r2SCAN+rVV10 predicts that Mo on Al's site in In3AlAs4 in P-43m (an ordered alloy) has a nearest-neighbor Mo-As distance (charge state +1) of 2.48 angstrom and a Mo displacement from the ideal lattice site, charge state +1 of 0.01 angstrom.

DD-RSH-CAM gives interstitial Mo in alpha-As2Te3 in C2/m (remark: this charge state isn't settled) a nearest-neighbor Mo-As distance (charge state +4) of 2.59 angstrom, a nearest-neighbor Mo-As distance (charge state +3) of 2.53 angstrom, a nearest-neighbor Mo-As distance (charge state +1) of 2.56 angstrom and a nearest-neighbor Mo-As distance (charge state 0) of 2.57 angstrom.

DFT-HSE06 gives Mo on Ga's site in CuAu-ordered GaAlAs2 in P-4m2 (an ordered alloy) a nearest-neighbor Mo-As distance (charge state +1) of 2.46 angstrom, a Mo displacement from the ideal lattice site, charge state +1 of 0.04 angstrom, a nearest-neighbor Mo-As distance (charge state 0) of 2.45 angstrom, a Mo displacement from the ideal lattice site, charge state 0 of 0.01 angstrom, a nearest-neighbor Mo-As distance (charge state -1) of 2.53 angstrom and a Mo displacement from the ideal lattice site, charge state -1 of 0.02 angstrom.